We ran PBE on Sr2ZrTiO6 (Amm2) and found that its density ρ is 5.077 g/cm^3, its ⟨dNN⟩ is 2.130 Å, its a-axis length is 4.074 Å, its cell parameter along the b axis is 8.090 Å, its lattice parameter c is 8.145 Å and its average distance from the Sr site to its 8 nearest neighbors is 2.815 Å.
When YTaO₂S₂ (#166) is calculated with PBEsol, the density ρ is 6.777 g/cm^3, the ⟨dNN⟩ is 2.271 Å, the a-axis length is 4.426 Å, the lattice parameter c is 15.86 Å and the average distance from the Y site to its 8 nearest neighbors is 2.666 Å.
We ran PBEsol on In₂AlAs₃ (#156) and found that its density ρ is 5.056 g/cm^3, its ⟨dNN⟩ is 2.541 Å, its a-axis length is 4.210 Å, its lattice parameter c is 10.30 Å and its average distance from the As site to its 4 nearest neighbors is 2.578 Å.
When ordered Ge₀.₂Si₀.₈C (#44) is calculated with PBE, the density ρ is 3.734 g/cm^3, the ⟨dNN⟩ is 1.904 Å, the a-axis length is 3.135 Å, the cell parameter along the b axis is 15.68 Å, the lattice parameter c is 4.433 Å and the average distance from the Ge site to its 4 nearest neighbors is 1.985 Å.
When AuGaOS (#156) is calculated with PBEsol, the density ρ is 8.002 g/cm^3, the ⟨dNN⟩ is 2.159 Å, the a-axis length is 3.350 Å, the lattice parameter c is 6.721 Å and the average distance from the Au site to its 4 nearest neighbors is 2.453 Å.
We ran PBE on Ca₂GaSbO₆ (#123) and found that its density ρ is 4.971 g/cm^3, its ⟨dNN⟩ is 2.082 Å, its a-axis length is 3.922 Å, its lattice parameter c is 7.985 Å and its average distance from the Ca site to its 12 nearest neighbors is 2.805 Å.
When ordered As₀.₅P₁.₅Ga₀.₅Al₀.₅ (#44) is calculated with PBE, the density ρ is 3.281 g/cm^3, the ⟨dNN⟩ is 2.413 Å, the a-axis length is 3.960 Å, the cell parameter along the b axis is 3.982 Å, the lattice parameter c is 16.98 Å and the average distance from the As site to its 4 nearest neighbors is 2.527 Å.
When LiBiZr₂O₆ (#123) is calculated with PBE, the density ρ is 5.840 g/cm^3, the ⟨dNN⟩ is 2.223 Å, the a-axis length is 4.109 Å, the lattice parameter c is 8.325 Å and the average distance from the Zr site to its 6 nearest neighbors is 2.076 Å.
When tin monoxide (SnO) (#31) is calculated with PBE+D3(BJ), the density ρ is 6.035 g/cm^3, the ⟨dNN⟩ is 2.153 Å, the a-axis length is 3.351 Å, the cell parameter along the b axis is 5.722 Å, the lattice parameter c is 3.867 Å and the minimum Sn–neighbor distance d_min is 2.153 Å. In experiments on SnO (tP4, P4/nmm), the density is 6.45 g/cm³.
We ran PBEsol on TiRuCN (#8) and found that its density ρ is 7.526 g/cm^3, its ⟨dNN⟩ is 2.036 Å, its a-axis length is 12.90 Å, its cell parameter along the b axis is 3.134 Å, its lattice parameter c is 5.821 Å and its lattice angle β of the conventional cell is 100.2 °.
We ran PBE on ordered CdSn₀.₅Si₀.₂₅Ge₀.₂₅O₃ (#148) and found that its density ρ is 7.141 g/cm^3, its ⟨dNN⟩ is 1.971 Å, its a-axis length is 5.431 Å, its lattice parameter c is 26.76 Å and its average distance from the Cd site to its 3 nearest neighbors is 2.208 Å.
We ran r2SCAN on SbPbS2 (P63/mmc) and found that its density ρ is 5.963 g/cm^3, its ⟨dNN⟩ is 2.765 Å, its a-axis length is 3.735 Å, its lattice parameter c is 18.12 Å and its average distance from the Sb site to its 6 nearest neighbors is 2.740 Å.
We ran PBE on TaAl (#123) and found that its density ρ is 10.26 g/cm^3, its ⟨dNN⟩ is 2.831 Å, its a-axis length is 2.831 Å, its lattice parameter c is 4.198 Å and its average distance from the Ta site to its 12 nearest neighbors is 2.877 Å.
We ran PBE on InCuSnBi (#156) and found that its density ρ is 8.034 g/cm^3, its ⟨dNN⟩ is 2.821 Å, its a-axis length is 4.541 Å, its lattice parameter c is 5.858 Å and its average distance from the In site to its 8 nearest neighbors is 3.139 Å.
We ran PBEsol on HfTaO₄ (#14) and found that its density ρ is 9.730 g/cm^3, its ⟨dNN⟩ is 2.033 Å, its a-axis length is 5.730 Å, its cell parameter along the b axis is 4.798 Å, its lattice parameter c is 5.785 Å and its lattice angle β of the conventional cell is 114.7 °.
When AlB₃N₂Sb₂ (#25) is calculated with rev-vdW-DF2, the density ρ is 4.567 g/cm^3, the ⟨dNN⟩ is 1.698 Å, the a-axis length is 3.412 Å, the cell parameter along the b axis is 6.008 Å, the lattice parameter c is 5.869 Å and the avg. 1NN shell distance (Sb site) is 2.212 Å.